compound; system; functional; remark; valence band offset relative to the wurtzite phase (anion-aligned) [eV]; ΔE_c relative to wurtzite (anion-aligned) [eV]
layered hexagonal (held flat) AlN with P on 4.17% of the anion sites; stress-free, Al48P2N46 cell; HSE06 on r2SCAN+rVV10 geometries; not checked against measurements; 0.57; -0.04
zinc blende ZnO with Na on 8.33% of the cation sites and compensating vacancies on 4.17% of the O sites; stress-free, one quasi-random Zn44Na4O46 cell; HSE06 on r2SCAN+rVV10 geometries; not checked against measurements; -0.04; -0.06